A neutral In vacancy (site 2 of 5) in In5Ga2As7 [R3m] (42-atom cell) was studied in TM (remark: doubtful), where its net μ_spin per cell equals 0.001 μ_B and its max. atomic spin moment ms equals 0.045 μ_B.
The Ag_{Mo} defect in C4 Mo1 Nb2 Ti1 [I-4m2] (1 out of 4) was studied in OFR2 (remark: doubtful: it includes the strain energy of another functional's geometry), where its substitutional energy equals 4.58 eV.